When the gas-phase addition step Ta((CH₃)₃CN)(N(CH₃)₂)3 + SiH₂Cl₂ → Ta(SiH₂ClNC(CH₃)₃)(N(CH₃)₂)3Cl is calculated with ωB97X-D3(BJ), the Hirshfeld partial charge on Ta in the reaction product is 0.69 e and the Hirshfeld partial charge on Si in the reaction product is 0.34 e.